Simulation summary

HSE06 predicts that a Mn–Sc defect pair (Mn$_{\mathrm{Ga}}$–Sc$_{\mathrm{Ga}}$) in wurtzite gallium nitride (charge +2, spin 1, about Cs symmetry, nucleus: Sc with 4 N at 2.04 to 2.14 Å, part of the defect, 3.18 Å from the atom with the most spin) (remark: transition-metal guests' couplings missed their lab check) has an a$_{iso}$(⁴⁵Sc) of 8.68 MHz and a b(⁴⁵Sc) (where A$_∥$ = a + 2b) of 0.82 MHz. r²SCAN on HSE06 geometries predicts that a Mg–Sc defect pair (Mg$_{\mathrm{Si}}$–Sc$_{\mathrm{Si}}$) in 4H-silicon carbide (4H polytype, charge +1, spin 2, on the hexagonal site of Si and the quasi-cubic site of Si, about Cs symmetry, nucleus: Sc with 5 C at 2.09 to 2.87 Å, part of the defect, 2.16 Å from the atom with the most spin) (remark: transition-metal guests' couplings missed their lab check; the ground state is unsure) has an a$_{iso}$(⁴⁵Sc) of 27.0 MHz and a b(⁴⁵Sc) (where A$_∥$ = a + 2b) of 7.55 MHz. r²SCAN on HSE06 geometries gives Sc on La's site in hexagonal La2O3 [P-3m1] (charge +1, spin 1/2, about Cs symmetry, nucleus: Sc with 4 O at 1.99 to 2.02 Å, part of the defect, 3.15 Å from the atom with the most spin) (remark: transition-metal guests' couplings missed their lab check) an a$_{iso}$(⁴⁵Sc) of -8.72 MHz and a b(⁴⁵Sc) (where A$_∥$ = a + 2b) of -0.59 MHz. HSE06 gives Sc on Hf's site next to Si on Hf's site in HfO2 [Pca21] (charge 0, spin 1/2, about C1 symmetry, nucleus: Sc with 7 O at 2.03 to 2.57 Å, part of the defect, 2.57 Å from the atom with the most spin) (remark: transition-metal guests' couplings missed their lab check; a lower, rearranged state exists; the electron may be partly the host's own) an a$_{iso}$(⁴⁵Sc) of -1.04 MHz and a b(⁴⁵Sc) (where A$_∥$ = a + 2b) of 1.00 MHz.